Relaxed structures from a DFT study of Si substituting for Cu at the metastable form of the coincidence interface of Al-terminated θ-CuAl2(001) with N-terminated WC-type TaN(0001)

They can include metastable forms and reference structures, such as a clean host or a free molecule. Learned potentials proposed many of the starting structures, and made any amorphous part.

A periodic cell (Al70Cu34N60SiTa45), relaxed in r2SCAN with the first 48 atoms held:
210
Lattice="6.0007 6.0007 0 -12.0015 6.0007 0 1.5466 -1.2578 23.6513" pbc="T T T"
Al -7.892 7.924 0.047
Al -6.105 5.568 0.12
Cu -2.652 1.959 0.206
Cu -4.352 3.866 0.343
Cu -5.018 10.538 0.312
Cu 1.978 3.51 0.372
Ta -8.828 6.54 19.531
Ta 0.406 1.334 19.592
Ta -2.414 2.139 19.618
Ta -5.202 2.934 19.637
Ta 2.379 3.336 19.554
Ta -8.042 3.743 19.617
Ta -0.398 4.147 19.63
Ta 4.409 5.306 19.619
Ta -6.038 5.78 19.596
Ta 1.585 6.112 19.632
Ta -4.007 7.711 19.58
Ta -6.847 8.548 19.637
Ta -4.772 10.523 19.595
Ta -3.206 4.921 19.688
Ta -1.187 6.921 19.667
N 3.502 2.132 20.94
N -4.922 4.561 20.943
N -5.625 7.399 20.919
N 1.612 0.13 20.959
N -1.195 0.928 21.035
N -3.982 1.686 20.997
N 0.813 2.938 20.982
N -1.954 3.702 20.976
N 5.672 4.163 21.024
N 2.797 4.888 21.023
N -7.68 5.395 20.961
N 0.007 5.747 20.972
N -2.795 6.582 20.977
N -3.623 9.255 21.001
N -0.79 8.56 21.191
Al 0.096 -0.261 22.008
Al -0.747 2.615 22.022
Al -6.528 4.344 21.976
Al 3.145 6.457 22.017
Al -2.45 8.074 22.05
Al -5.279 8.895 21.996
Al 3.174 0.556 22.096
Al 2.391 3.307 22.133
Cu -4.434 6.116 22.146
Al 0.831 8.003 22.429
Cu -2.296 4.646 22.769
Al 0.194 5.395 22.819
Cu -0.268 2.602 0.223
Cu 0.598 7.698 0.603
Cu 4.339 4.399 0.689
Cu -1.962 4.689 0.661
Cu -8.52 5.175 0.698
Cu -5.372 7.989 0.723
Al -10.36 6.832 1.008
Al 2.304 5.926 1.392
Al -3.904 6.035 1.709
Al -3.246 8.939 1.652
Al -1.054 0.71 1.761
Al -1.277 6.954 2.036
Al 0.163 4.273 2.124
Al -5.906 3.82 2.244
Al -3.059 2.756 2.322
Al -7.153 6.749 2.293
Al -8.879 8.753 2.401
Al -5.959 9.896 2.411
Cu 0.827 1.934 3.023
Cu -8.067 4.625 3.114
Cu -2.091 4.863 3.123
Cu 0.879 7.607 3.139
Cu 3.927 4.877 3.179
Cu -5.059 7.721 3.167
Al -9.21 6.72 4.236
Al -1.139 2.763 4.367
Al 5.947 5.792 4.385
Al -3.063 6.829 4.371
Al 2.934 6.796 4.417
Al -4.116 9.828 4.363
Al -4.174 3.822 4.454
Al 1.802 3.873 4.522
Al -6.027 5.695 4.459
Al -0.065 5.73 4.531
Al -7.218 8.66 4.523
Al -1.144 8.679 4.451
Cu -8.138 4.807 5.518
Cu -2.111 4.804 5.524
Cu -5.093 7.817 5.548
Cu 0.857 1.758 5.568
Cu 3.915 4.777 5.63
Cu 0.898 7.744 5.653
Al -1.181 0.846 6.709
Al 2.917 2.64 6.694
Al -3 2.823 6.653
Al -6.055 3.892 6.654
Al -10.153 5.825 6.724
Al -4.142 5.776 6.688
Al -3.097 8.797 6.698
Al -0.103 3.669 6.836
Al -1.196 6.793 6.775
Al -7.109 6.851 6.764
Al -6.169 9.828 6.788
Al 1.964 5.574 6.861
Cu -8.089 4.786 7.944
Cu -2.057 4.77 7.996
Cu -5.037 7.911 7.994
Al 1.077 7.764 8.14
Cu -4.322 4.088 8.606
Cu -2.25 2.01 8.931
Al 0.341 1.435 8.975
Al 4.278 5.366 8.98
Al -8.872 6.85 9.013
Al -4.915 10.572 8.972
Al 2.25 3.476 9.089
Al -6.083 5.922 9.098
Al -3.329 6.503 9.121
Si -6.687 3.251 9.165
Cu -7.009 8.764 9.192
Cu -0.247 3.964 9.333
Cu -0.863 6.71 9.307
Cu -3.09 8.971 9.263
Cu 1.784 5.908 9.358
Al -9.253 4.924 11.206
Al -1.573 5.235 11.23
Al 5.942 5.775 11.221
Al -7.226 6.96 11.233
Al -5.216 8.948 11.184
Al 1.954 1.742 11.263
Al -0.896 2.587 11.256
Al 3.984 3.74 11.251
Al 1.177 4.526 11.317
Al 3.141 6.599 11.264
Al 0.477 7.265 11.289
Al -2.318 8.018 11.278
Al -6.358 4.168 11.373
Al -4.433 6.06 11.368
N 1.576 0.125 12.326
N -1.223 0.942 12.325
N 3.587 2.125 12.336
N 5.593 4.142 12.328
N -7.645 5.322 12.301
N -5.605 7.359 12.307
N -0.791 8.51 12.34
N -3.617 9.323 12.344
N 0.796 2.913 12.367
N -1.953 3.75 12.405
N -4.866 4.577 12.421
N 2.807 4.91 12.364
N -0.003 5.711 12.398
N -2.79 6.506 12.369
N 1.974 7.667 12.405
Ta 0.379 1.331 13.809
Ta -2.431 2.148 13.781
Ta -5.194 2.927 13.789
Ta 2.395 3.322 13.821
Ta -0.405 4.125 13.838
Ta -3.211 4.91 13.792
Ta 4.387 5.336 13.811
Ta -6.027 5.742 13.821
Ta 1.596 6.119 13.839
Ta -8.82 6.526 13.796
Ta -1.204 6.921 13.835
Ta -4.01 7.735 13.81
Ta -6.809 8.537 13.799
Ta -2.02 9.726 13.807
Ta -4.818 10.532 13.799
N 1.582 0.129 15.234
N -1.221 0.937 15.244
N 3.591 2.13 15.234
N 5.588 4.134 15.24
N -4.816 4.534 15.244
N -7.622 5.326 15.241
N -5.613 7.341 15.244
N -3.614 9.332 15.241
N -4.015 1.735 15.251
N 0.787 2.926 15.254
N -2.019 3.733 15.253
N 2.795 4.931 15.255
N -0.016 5.736 15.276
N -2.814 6.526 15.255
N -0.81 8.534 15.251
Ta 0.384 1.329 16.697
Ta -2.413 2.132 16.711
Ta -5.211 2.931 16.719
Ta 2.39 3.331 16.696
Ta -8.005 3.724 16.707
Ta -0.414 4.132 16.723
Ta -3.211 4.929 16.726
Ta 4.393 5.333 16.708
Ta -6.009 5.73 16.705
Ta 1.591 6.134 16.724
Ta -8.812 6.527 16.681
Ta -1.208 6.931 16.731
Ta -4.006 7.723 16.704
Ta -6.809 8.533 16.701
Ta -4.81 10.527 16.697
N 1.578 0.133 18.109
N -1.213 0.93 18.133
N 3.587 2.139 18.106
N 0.784 2.929 18.121
N 5.591 4.133 18.136
N 2.799 4.938 18.133
N -7.617 5.332 18.12
N -5.626 7.346 18.12
N -3.607 9.329 18.125
N -4.014 1.739 18.154
N -2.019 3.736 18.16
N -4.814 4.536 18.159
N -0.013 5.74 18.158
N -2.802 6.516 18.16
N -0.809 8.538 18.157

A periodic cell (Al70Cu34N60SiTa45), relaxed in r2SCAN with the first 48 atoms held:
210
Lattice="6.0007 6.0007 0 -12.0015 6.0007 0 1.5466 -1.2578 23.6513" pbc="T T T"
Al -7.892 7.924 0.047
Al -6.105 5.568 0.12
Cu -2.652 1.959 0.206
Cu -4.352 3.866 0.343
Cu -5.018 10.538 0.312
Cu 1.978 3.51 0.372
Ta -8.828 6.54 19.531
Ta 0.406 1.334 19.592
Ta -2.414 2.139 19.618
Ta -5.202 2.934 19.637
Ta 2.379 3.336 19.554
Ta -8.042 3.743 19.617
Ta -0.398 4.147 19.63
Ta 4.409 5.306 19.619
Ta -6.038 5.78 19.596
Ta 1.585 6.112 19.632
Ta -4.007 7.711 19.58
Ta -6.847 8.548 19.637
Ta -4.772 10.523 19.595
Ta -3.206 4.921 19.688
Ta -1.187 6.921 19.667
N 3.502 2.132 20.94
N -4.922 4.561 20.943
N -5.625 7.399 20.919
N 1.612 0.13 20.959
N -1.195 0.928 21.035
N -3.982 1.686 20.997
N 0.813 2.938 20.982
N -1.954 3.702 20.976
N 5.672 4.163 21.024
N 2.797 4.888 21.023
N -7.68 5.395 20.961
N 0.007 5.747 20.972
N -2.795 6.582 20.977
N -3.623 9.255 21.001
N -0.79 8.56 21.191
Al 0.096 -0.261 22.008
Al -0.747 2.615 22.022
Al -6.528 4.344 21.976
Al 3.145 6.457 22.017
Al -2.45 8.074 22.05
Al -5.279 8.895 21.996
Al 3.174 0.556 22.096
Al 2.391 3.307 22.133
Cu -4.434 6.116 22.146
Al 0.831 8.003 22.429
Cu -2.296 4.646 22.769
Al 0.194 5.395 22.819
Cu -0.276 2.623 0.224
Cu 0.6 7.711 0.608
Cu 4.339 4.427 0.688
Cu -1.97 4.714 0.662
Cu -8.524 5.214 0.706
Cu -5.378 8.016 0.721
Al -10.375 6.849 1.022
Al 2.302 5.952 1.42
Al -3.894 6.089 1.697
Al -3.257 8.985 1.653
Al -1.069 0.768 1.796
Al 0.158 4.335 2.098
Al -1.265 7.04 2.061
Al -3.038 2.82 2.319
Al -5.9 3.895 2.269
Al -7.136 6.781 2.297
Al -8.863 8.799 2.4
Al -5.957 9.954 2.416
Cu 0.835 2.008 3.02
Cu -8.085 4.673 3.123
Cu -2.081 4.941 3.119
Cu 3.932 4.926 3.196
Cu 0.894 7.714 3.16
Cu -5.058 7.775 3.167
Al -9.204 6.791 4.242
Al -1.13 2.837 4.364
Al 5.949 5.865 4.38
Al -3.061 6.919 4.384
Al 2.942 6.881 4.409
Al -4.129 9.876 4.386
Al -4.186 3.89 4.479
Al 1.807 3.99 4.521
Al -6.057 5.742 4.489
Al -0.049 5.858 4.548
Al -7.221 8.727 4.524
Al -1.122 8.762 4.5
Cu -8.171 4.875 5.528
Cu -2.116 4.885 5.481
Cu -5.102 7.871 5.549
Cu 0.869 1.864 5.555
Cu 3.916 4.863 5.654
Cu 0.947 7.887 5.726
Al -1.137 0.897 6.714
Al 2.929 2.76 6.703
Al -2.937 2.893 6.708
Al -4.202 5.77 6.681
Al -10.219 5.898 6.681
Al -0.012 3.84 6.801
Al -6.19 3.924 6.786
Al -7.157 6.89 6.786
Al -1.109 7.007 6.808
Al -3.135 8.863 6.786
Al -6.191 9.826 6.804
Al 1.993 5.848 6.871
Cu -2.015 4.987 7.803
Cu -8.3 4.891 7.969
Cu -5.096 7.816 7.984
Al 1.11 8.1 8.423
Cu -2.332 1.647 8.933
Al 4.23 5.205 8.902
Al 0.273 1.447 9.016
Al -6.053 5.674 9.02
Al -8.907 6.958 9.011
Al -4.985 10.735 8.95
Al 2.087 3.49 9.072
Al -3.254 6.611 9.06
Cu -7.012 8.746 9.169
Cu -0.908 9.244 9.168
Cu -0.421 3.963 9.332
Cu 1.707 5.929 9.344
Cu -0.802 6.67 9.321
Cu -3.357 9.062 9.344
Si -3.079 3.852 9.487
Al 3.973 3.719 11.236
Al -9.21 4.9 11.186
Al 5.934 5.775 11.232
Al -7.222 6.96 11.2
Al -2.273 8.006 11.209
Al -5.193 8.923 11.182
Al 1.945 1.733 11.276
Al -0.909 2.583 11.284
Al -6.346 4.117 11.326
Al 1.141 4.521 11.313
Al -1.619 5.221 11.277
Al -4.394 5.999 11.323
Al 3.116 6.551 11.28
Al 0.462 7.263 11.302
N -1.236 0.929 12.318
N -7.628 5.316 12.273
N -10.421 6.11 12.312
N -5.596 7.33 12.265
N -8.416 8.119 12.325
N -0.786 8.491 12.349
N -6.406 10.126 12.3
N 0.789 2.906 12.371
N -4.869 4.559 12.427
N 2.798 4.894 12.356
N -0.01 5.696 12.409
N -2.792 6.498 12.356
N 1.974 7.65 12.408
N -3.608 9.318 12.354
N -1.946 3.724 12.467
Ta 0.379 1.318 13.81
Ta -2.433 2.132 13.795
Ta -5.194 2.917 13.792
Ta 2.395 3.312 13.819
Ta -3.212 4.897 13.801
Ta 4.386 5.322 13.807
Ta -6.024 5.731 13.804
Ta 1.593 6.106 13.844
Ta -8.817 6.516 13.784
Ta -1.208 6.91 13.837
Ta -4.007 7.723 13.795
Ta -6.807 8.525 13.785
Ta -2.016 9.715 13.798
Ta -4.813 10.52 13.788
Ta -0.403 4.113 13.858
N 1.585 0.118 15.227
N -1.22 0.925 15.246
N 3.594 2.121 15.227
N 5.59 4.123 15.231
N -4.818 4.526 15.245
N -7.62 5.32 15.232
N -5.611 7.332 15.233
N -3.612 9.323 15.232
N -4.017 1.725 15.257
N 0.789 2.914 15.257
N -2.019 3.723 15.265
N 2.797 4.921 15.255
N -0.018 5.729 15.283
N -2.815 6.519 15.255
N -0.81 8.526 15.251
Ta 0.386 1.321 16.697
Ta -2.413 2.124 16.716
Ta -5.212 2.926 16.72
Ta 2.392 3.324 16.695
Ta -8.005 3.719 16.703
Ta -0.414 4.125 16.73
Ta -3.213 4.924 16.729
Ta 4.395 5.325 16.706
Ta -6.01 5.725 16.7
Ta 1.591 6.128 16.726
Ta -8.81 6.521 16.676
Ta -1.209 6.926 16.733
Ta -4.007 7.719 16.699
Ta -6.807 8.526 16.695
Ta -4.809 10.521 16.692
N 1.579 0.129 18.108
N -1.212 0.926 18.133
N 3.588 2.135 18.104
N 0.785 2.925 18.121
N 5.592 4.129 18.134
N 2.8 4.934 18.133
N -7.617 5.33 18.117
N -5.626 7.344 18.118
N -3.607 9.326 18.122
N -4.015 1.736 18.155
N -2.02 3.733 18.162
N -4.815 4.533 18.159
N -0.013 5.737 18.16
N -2.803 6.514 18.16
N -0.81 8.536 18.156

A periodic cell (Al70Cu34N60SiTa45), relaxed in r2SCAN with the first 48 atoms held:
210
Lattice="6.0007 6.0007 0 -12.0015 6.0007 0 1.5466 -1.2578 23.6513" pbc="T T T"
Al -7.892 7.924 0.047
Al -6.105 5.568 0.12
Cu -2.652 1.959 0.206
Cu -4.352 3.866 0.343
Cu -5.018 10.538 0.312
Cu 1.978 3.51 0.372
Ta -8.828 6.54 19.531
Ta 0.406 1.334 19.592
Ta -2.414 2.139 19.618
Ta -5.202 2.934 19.637
Ta 2.379 3.336 19.554
Ta -8.042 3.743 19.617
Ta -0.398 4.147 19.63
Ta 4.409 5.306 19.619
Ta -6.038 5.78 19.596
Ta 1.585 6.112 19.632
Ta -4.007 7.711 19.58
Ta -6.847 8.548 19.637
Ta -4.772 10.523 19.595
Ta -3.206 4.921 19.688
Ta -1.187 6.921 19.667
N 3.502 2.132 20.94
N -4.922 4.561 20.943
N -5.625 7.399 20.919
N 1.612 0.13 20.959
N -1.195 0.928 21.035
N -3.982 1.686 20.997
N 0.813 2.938 20.982
N -1.954 3.702 20.976
N 5.672 4.163 21.024
N 2.797 4.888 21.023
N -7.68 5.395 20.961
N 0.007 5.747 20.972
N -2.795 6.582 20.977
N -3.623 9.255 21.001
N -0.79 8.56 21.191
Al 0.096 -0.261 22.008
Al -0.747 2.615 22.022
Al -6.528 4.344 21.976
Al 3.145 6.457 22.017
Al -2.45 8.074 22.05
Al -5.279 8.895 21.996
Al 3.174 0.556 22.096
Al 2.391 3.307 22.133
Cu -4.434 6.116 22.146
Al 0.831 8.003 22.429
Cu -2.296 4.646 22.769
Al 0.194 5.395 22.819
Cu -0.263 2.593 0.244
Cu 0.593 7.696 0.612
Cu 4.329 4.401 0.68
Cu -1.97 4.685 0.668
Cu -8.524 5.149 0.686
Cu -5.391 7.974 0.734
Al -10.354 6.823 1.006
Al 2.294 5.922 1.393
Al -3.275 8.921 1.638
Al -3.912 6.037 1.714
Al -1.069 0.697 1.764
Al -1.295 6.941 2.048
Al 0.147 4.283 2.126
Al -3.1 2.735 2.328
Al -5.925 3.799 2.251
Al -7.178 6.724 2.29
Al -8.889 8.745 2.392
Al -5.99 9.867 2.403
Cu 0.799 1.931 3.003
Cu -8.106 4.588 3.094
Cu -2.129 4.847 3.135
Cu 3.904 4.865 3.186
Cu 0.848 7.578 3.158
Cu -5.091 7.692 3.19
Al -9.233 6.703 4.194
Al -1.188 2.741 4.362
Al 5.913 5.775 4.377
Al -3.102 6.802 4.415
Al 2.898 6.775 4.434
Al -4.155 9.783 4.371
Al -4.228 3.774 4.484
Al 1.772 3.876 4.503
Al -6.082 5.638 4.465
Al -7.262 8.637 4.526
Al -1.178 8.653 4.472
Al -0.116 5.713 4.564
Cu 0.804 1.757 5.533
Cu -8.199 4.758 5.498
Cu -2.165 4.766 5.541
Cu -5.154 7.77 5.57
Cu 3.881 4.749 5.657
Cu 0.851 7.714 5.686
Al 2.847 2.616 6.644
Al -10.178 5.85 6.648
Al -1.22 0.841 6.702
Al -3.079 2.789 6.693
Al -4.224 5.693 6.696
Al -7.224 6.775 6.706
Al -6.126 9.858 6.738
Al -0.158 3.662 6.823
Al -6.205 3.803 6.767
Al -1.243 6.773 6.827
Al -3.149 8.764 6.76
Al 1.917 5.587 6.871
Cu -2.135 4.722 8.012
Cu -8.264 4.807 7.955
Cu -5.168 7.841 7.985
Al 0.985 7.765 8.23
Cu -4.377 4.056 8.712
Al -4.879 10.743 8.943
Al 0.289 1.488 8.978
Cu -2.301 1.991 8.953
Al 4.296 5.366 8.995
Al -8.896 6.897 9.001
Al 2.23 3.474 9.071
Al -6.175 5.757 9.08
Al -3.372 6.516 9.092
Cu -6.763 3.201 9.21
Si -6.979 8.701 9.2
Cu -0.258 3.995 9.326
Cu -0.9 6.584 9.324
Cu -3.262 8.976 9.295
Cu 1.805 5.887 9.358
Al -9.204 4.913 11.194
Al 5.951 5.786 11.23
Al -7.215 6.933 11.248
Al -2.253 8.007 11.212
Al -5.167 8.956 11.2
Al 1.964 1.743 11.265
Al -0.893 2.591 11.251
Al 3.975 3.777 11.277
Al -6.333 4.13 11.341
Al 1.18 4.54 11.319
Al -1.571 5.244 11.265
Al 3.144 6.611 11.266
Al 0.487 7.29 11.252
Al -4.419 6.061 11.361
N 1.588 0.126 12.323
N -1.217 0.945 12.326
N -7.628 5.319 12.308
N -5.594 7.363 12.292
N -8.397 8.132 12.324
N -6.394 10.146 12.314
N 0.804 2.92 12.362
N -1.946 3.749 12.406
N -4.86 4.582 12.423
N 2.81 4.921 12.377
N 0.01 5.72 12.399
N -2.78 6.517 12.358
N 1.978 7.671 12.403
N -0.779 8.507 12.358
N -3.599 9.336 12.354
Ta 0.387 1.336 13.808
Ta -2.424 2.152 13.781
Ta -5.186 2.931 13.79
Ta 2.403 3.326 13.821
Ta -8.009 3.726 13.805
Ta -0.397 4.128 13.839
Ta -3.204 4.915 13.791
Ta 4.396 5.341 13.813
Ta -6.017 5.744 13.816
Ta 1.601 6.125 13.84
Ta -8.811 6.531 13.793
Ta -1.196 6.925 13.835
Ta -3.998 7.74 13.804
Ta -6.799 8.54 13.793
Ta -4.806 10.538 13.797
N 1.59 0.132 15.233
N -1.214 0.94 15.245
N 3.599 2.133 15.233
N 5.596 4.136 15.237
N -4.81 4.538 15.244
N -7.615 5.329 15.239
N -5.605 7.344 15.241
N -3.607 9.335 15.239
N -4.009 1.738 15.252
N 0.794 2.929 15.253
N -2.013 3.736 15.253
N 2.801 4.934 15.257
N -0.01 5.739 15.278
N -2.808 6.529 15.254
N -0.803 8.536 15.254
Ta 0.389 1.331 16.697
Ta -2.408 2.134 16.712
Ta -5.207 2.934 16.719
Ta 2.395 3.333 16.696
Ta -8.001 3.726 16.706
Ta -0.41 4.134 16.723
Ta -3.208 4.931 16.726
Ta 4.398 5.335 16.708
Ta -6.005 5.732 16.703
Ta 1.595 6.136 16.724
Ta -8.807 6.529 16.68
Ta -1.204 6.932 16.731
Ta -4.002 7.726 16.702
Ta -6.804 8.534 16.699
Ta -4.805 10.529 16.696
N 1.581 0.134 18.109
N -1.21 0.932 18.132
N 3.59 2.14 18.106
N 0.786 2.93 18.121
N 5.594 4.134 18.136
N 2.801 4.939 18.134
N -7.614 5.333 18.119
N -5.624 7.348 18.12
N -3.605 9.33 18.124
N -4.012 1.74 18.154
N -2.017 3.737 18.16
N -4.812 4.537 18.159
N -0.01 5.74 18.158
N -2.8 6.518 18.16
N -0.807 8.539 18.157

A periodic cell (Al70Cu34N60SiTa45), relaxed in r2SCAN with the first 48 atoms held:
210
Lattice="6.0007 6.0007 0 -12.0015 6.0007 0 1.5466 -1.2578 23.6513" pbc="T T T"
Al -7.892 7.924 0.047
Al -6.105 5.568 0.12
Cu -2.652 1.959 0.206
Cu -4.352 3.866 0.343
Cu -5.018 10.538 0.312
Cu 1.978 3.51 0.372
Ta -8.828 6.54 19.531
Ta 0.406 1.334 19.592
Ta -2.414 2.139 19.618
Ta -5.202 2.934 19.637
Ta 2.379 3.336 19.554
Ta -8.042 3.743 19.617
Ta -0.398 4.147 19.63
Ta 4.409 5.306 19.619
Ta -6.038 5.78 19.596
Ta 1.585 6.112 19.632
Ta -4.007 7.711 19.58
Ta -6.847 8.548 19.637
Ta -4.772 10.523 19.595
Ta -3.206 4.921 19.688
Ta -1.187 6.921 19.667
N 3.502 2.132 20.94
N -4.922 4.561 20.943
N -5.625 7.399 20.919
N 1.612 0.13 20.959
N -1.195 0.928 21.035
N -3.982 1.686 20.997
N 0.813 2.938 20.982
N -1.954 3.702 20.976
N 5.672 4.163 21.024
N 2.797 4.888 21.023
N -7.68 5.395 20.961
N 0.007 5.747 20.972
N -2.795 6.582 20.977
N -3.623 9.255 21.001
N -0.79 8.56 21.191
Al 0.096 -0.261 22.008
Al -0.747 2.615 22.022
Al -6.528 4.344 21.976
Al 3.145 6.457 22.017
Al -2.45 8.074 22.05
Al -5.279 8.895 21.996
Al 3.174 0.556 22.096
Al 2.391 3.307 22.133
Cu -4.434 6.116 22.146
Al 0.831 8.003 22.429
Cu -2.296 4.646 22.769
Al 0.194 5.395 22.819
Cu -0.267 2.593 0.216
Cu 0.603 7.694 0.602
Cu 4.338 4.391 0.689
Cu -1.953 4.671 0.657
Cu -8.52 5.168 0.693
Cu -5.367 7.973 0.722
Al -10.359 6.829 1.002
Al 2.306 5.914 1.387
Al -3.242 8.924 1.634
Al -3.889 6.029 1.698
Al -1.051 0.695 1.758
Al -1.267 6.925 2.026
Al 0.175 4.24 2.127
Al -5.893 3.802 2.247
Al -3.064 2.729 2.328
Al -7.153 6.734 2.296
Al -8.881 8.733 2.402
Al -5.975 9.85 2.4
Cu 0.834 1.9 3.032
Cu -8.063 4.598 3.098
Cu -2.085 4.83 3.112
Cu 0.883 7.565 3.132
Cu 3.929 4.851 3.187
Cu -5.056 7.687 3.171
Al -9.201 6.696 4.246
Al -4.129 9.806 4.33
Al -1.137 2.716 4.361
Al 5.948 5.761 4.379
Al -3.056 6.777 4.359
Al 2.937 6.761 4.417
Al -1.124 8.643 4.437
Al -4.192 3.772 4.47
Al 1.808 3.845 4.536
Al -6.038 5.649 4.47
Al -0.065 5.689 4.522
Al -7.21 8.629 4.535
Cu -2.11 4.74 5.507
Cu -8.153 4.769 5.504
Cu 0.863 1.725 5.569
Cu 3.923 4.743 5.642
Cu -5.089 7.773 5.554
Cu 0.902 7.689 5.65
Al -3.017 8.681 6.537
Al -3.02 2.743 6.648
Al -1.16 0.804 6.718
Al 2.925 2.608 6.698
Al -6.119 3.798 6.721
Al -4.15 5.679 6.66
Al -10.187 5.783 6.719
Al -0.09 3.636 6.827
Al -1.166 6.707 6.796
Al -7.113 6.802 6.77
Al -6.181 9.767 6.834
Al 1.977 5.579 6.87
Cu -8.195 4.748 7.919
Cu -2.075 4.667 7.963
Cu -4.977 7.819 7.983
Al 1.014 7.738 8.187
Cu -4.327 4.01 8.614
Cu -2.287 1.994 8.94
Al 0.316 1.45 8.985
Al 4.276 5.349 8.986
Al -8.865 6.839 9.017
Al -4.94 10.601 9.02
Al 2.254 3.455 9.091
Al -6.113 5.779 9.098
Al -3.336 6.337 9.133
Si -3.053 8.887 9.107
Cu -6.66 3.216 9.204
Cu -6.944 8.732 9.22
Cu -0.242 3.956 9.332
Cu -0.877 6.573 9.311
Cu 1.807 5.882 9.357
Al 3.982 3.743 11.249
Al -9.265 4.965 11.228
Al 5.942 5.784 11.227
Al -7.213 6.962 11.226
Al 0.48 7.305 11.243
Al -2.279 8.01 11.244
Al -5.246 8.982 11.216
Al 1.949 1.756 11.267
Al -0.9 2.589 11.259
Al -6.343 4.155 11.348
Al 1.173 4.542 11.318
Al -1.568 5.246 11.267
Al 3.138 6.602 11.269
Al -4.438 6.07 11.385
N 1.569 0.141 12.342
N -1.224 0.946 12.328
N 3.588 2.13 12.336
N 5.585 4.155 12.343
N -7.641 5.33 12.305
N -5.607 7.365 12.313
N -3.609 9.328 12.298
N 0.794 2.922 12.369
N -1.954 3.753 12.407
N -4.868 4.584 12.431
N 2.807 4.915 12.367
N 0.001 5.725 12.399
N -2.79 6.523 12.373
N 1.97 7.674 12.4
N -0.794 8.515 12.355
Ta 0.378 1.338 13.814
Ta -2.433 2.154 13.781
Ta -5.195 2.933 13.789
Ta 2.394 3.329 13.822
Ta -8.02 3.731 13.8
Ta -0.405 4.131 13.839
Ta -3.211 4.917 13.795
Ta 4.385 5.342 13.815
Ta -6.028 5.747 13.823
Ta 1.593 6.127 13.836
Ta -8.82 6.533 13.798
Ta -1.204 6.928 13.838
Ta -4.008 7.742 13.805
Ta -6.81 8.542 13.802
Ta -4.818 10.54 13.801
N 1.582 0.134 15.236
N -1.222 0.942 15.247
N 3.591 2.135 15.237
N 5.588 4.138 15.242
N -4.816 4.538 15.246
N -7.623 5.33 15.241
N -5.612 7.345 15.244
N -3.613 9.336 15.237
N -4.016 1.74 15.251
N 0.786 2.931 15.256
N -2.02 3.738 15.254
N 2.794 4.936 15.257
N -0.017 5.742 15.278
N -2.814 6.532 15.257
N -0.81 8.539 15.253
Ta 0.383 1.332 16.699
Ta -2.413 2.135 16.712
Ta -5.212 2.935 16.719
Ta 2.39 3.335 16.697
Ta -8.006 3.727 16.705
Ta -0.415 4.135 16.724
Ta -3.212 4.932 16.727
Ta 4.393 5.336 16.709
Ta -6.01 5.733 16.706
Ta 1.59 6.138 16.724
Ta -8.812 6.53 16.682
Ta -1.209 6.934 16.732
Ta -4.007 7.727 16.703
Ta -6.809 8.536 16.703
Ta -4.81 10.53 16.697
N 1.578 0.134 18.11
N -1.214 0.933 18.133
N 3.587 2.141 18.107
N 0.783 2.931 18.122
N 5.591 4.135 18.137
N 2.798 4.939 18.134
N -7.617 5.333 18.119
N -5.626 7.348 18.121
N -3.607 9.331 18.125
N -4.015 1.741 18.154
N -2.02 3.738 18.161
N -4.815 4.537 18.16
N -0.013 5.741 18.159
N -2.803 6.518 18.16
N -0.809 8.54 18.157
